Al5 Cd7 Mn2 [#5]
functional: DFT-PBEsol
remark: doubtful: the cell and its end members may not have kept one structure
ΔH_mix relative to MnAl₆ (Cmcm) and MnCd₆ (Cmcm): 93.42 meV/atom